Compound & Symmetry & Method & Result \\
\hline
MoS2: monolayer MoS2 with 3 Mo removed, structure 8a8a54 & - & PBEsol & energy difference ΔE with respect to the starting configuration -0.40 eV \\
SrRh2B2 (110) & Fddd & r2SCAN & E_surf 1.39 J/m² \\
CsAu4InS4 (001) & P4_2/nmc & r²SCAN+rVV10 & E_surf 0.54 J/m² \\
TcPd9As & Pmmm & r2SCAN & largest local moment 2.03 Bohr magnetons; saturation magnetic polarisation Js 0.00 T; spin polarization ratio at the Fermi energy (absolute value) 0.0 %; magnetic energy difference ΔE = E_other − EFM (lowest-energy other order) -29 meV per magnetic atom \\